Experiment gives SnSe2 (phase not stated) a band gap of 1.0 eV (single crystal, indirect). With HSE06+D3(BJ), we obtain for SnSe2 [P63/mmc] a calculated bandgap of 0.00 eV.
Calculations on KAgO2 [Cmcm] with HSE06 yield a calculated bandgap of 2.63 eV.